First-principles data

At the rev-vdW-DF2 level, atomic H on the N-terminated ε-TaN(10-11) surface (hydrogen in the energetically favored site, area density 1.2 nm⁻²) (remark: this method missed its lab check on pure metals) shows an E$_{ads}$(H) vs. ½ H$_2$(g) (exothermic if < 0) of -0.96 eV. At the harmonic transition-state theory on rev-vdW-DF2 level, the loss of one H atom from adsorbed OCHCHCO to the Rh(100) surface, leaving OCCHCO* and H* (remark: this method missed its lab check on barriers) shows a log10 of the forward rate coefficient in s⁻¹ at 200 °C of 7.5, a log10 of the forward rate coefficient in s⁻¹ at 300 °C of 8.6, a log10 of the forward rate coefficient in s⁻¹ at 400 °C of 9.3, a log10 of the reverse rate constant in s⁻¹ at 300 °C, per site at unit coverages of 8.0 and a log10 of the reaction probability per gas-surface collision at 300 °C of 0.0. At the r²SCAN ΔSCF on HSE06 geometries level, an O atom (bonded to 1 Mg at 2.10 Å and 3 In at 2.10 to 2.23 Å; bonded to the added Mg; 2.4 Å into the bixbyite In2O3 from the interface) at Mg on In's site with added H (charge 0; 3.8 Å into the bixbyite In2O3 from the interface) in a stack of amorphous-Al$_2$O$_3$/bixbyite-In$_2$O$_3$(001) stack (remark: atoms' shifts narrowly missed their lab check; one small model of the interface) shows an O 1s chemical shift relative to the same atom in the absence of the defect of -0.28 eV. At the r2SCAN meta-GGA level, interstitial F diffusion in HfB$_2$ (P6/mmm) ((001) in-plane diffusion, highest-lying saddle configuration, fluorine neighboured by 2 Hf and 4 B) (remark: rough, from a coarse k-mesh) shows an Ω$_{rel}$ of 14.6 Å^3. At the rev-vdW-DF2 level, the bond-breaking step that turns adsorbed CH$_2$CC into adsorbed CHCC plus hydrogen adatom on Co/Si-terminated CoSi$_2$(110) shows a carbon-hydrogen distance in the activated complex (bond being broken) of 1.61 Å, a magnitude of the imaginary frequency at the transition state in the rigid-slab approximation of 835 1/cm, a total net Bader charge of the adsorbed species in the TS geometry of -1.57 e and a ZPE correction to the forward barrier of -0.16 eV. According to r2SCAN meta-GGA, an In atom (bonded to 7 O at 2.12 to 2.52 Å) in amorphous phase of In-Ga-Zn-O with 2:3:1 cation stoichiometry (quenched sample no. 8, free of defects) (remark: such values missed their lab check, which had only other elements; a learned potential made the glass) has a C_Q (e²qQ/h) of ¹¹⁵In of 145 MHz and a quadrupole asymmetry parameter η of 0.47. According to r2SCAN meta-GGA, an O atom (bonded to 1 In and 2 Ga; 2.87 Å from the defect) at interstitial H (charge +1; as a hydroxyl; nearest metals Ga at 2.2 Å, Ga at 2.4 Å, Ga at 2.7 Å, Ga at 2.7 Å and Ga at 2.8 Å) in amorphous In-Ga oxide (In:Ga = 1:2) (remark: such values missed their lab check; a learned potential made the glass; includes a lasting rearrangement of the glass) has a ¹⁷O quadrupole coupling constant (C_Q) of 5.20 MHz and a quadrupole asymmetry parameter η of 0.66. According to PBEsol on HSE06 geometries, the P–Ti complex (P$_{Si}$–Ti$_{Si}$) in beta-Si$_3$N$_4$ (P6$_3$/m) (charge 0, spin 1/2, about C1 symmetry, nucleus: Si with 4 N at 1.67 to 1.74 Å, 2.98 Å from the atom with the most spin) (remark: the isotropic part lacks core polarization) has a ²⁹Si isotropic hf coupling (A$_{xx}$ + A$_{yy}$ + A$_{zz}$)/3 of -33.5 MHz and a ²⁹Si anisotropic HFCC A$_{aniso}$ (A∥ = A$_{iso}$ + 2A_aniso) of -1.81 MHz.